First-principles data

DFT (r2SCAN) predicts that a Ga atom (bonded to 4 O; 2.61 Å from the defect) at interstitial H (charge -1; as H on metal; nearest metals Zn at 1.6 Å, Ga at 2.4 Å, Ga at 2.6 Å, Zn at 3.3 Å and Zn at 3.4 Å) in amorphous InGaZnO4 (cooled at 270 K/ps) (remark: such values missed their lab check; a learned potential made the glass; usually not the lowest form at this charge; includes a lasting rearrangement of the glass) has a ⁷¹Ga NMR quadrupolar coupling parameter C_Q of -24.6 MHz and an electric-field-gradient (EFG) asymmetry η of 0.56.